| Formula | Space group | Functional | Density of states within about 0.4 eV of the Fermi level [states/eV per atom] |
|---|---|---|---|
| Ir4Mg3In5 | P-43m | OFR2 | 0.394 |
| tetragonal HfZrNb2V4Ge4 | #107 | HISS | 0.315 |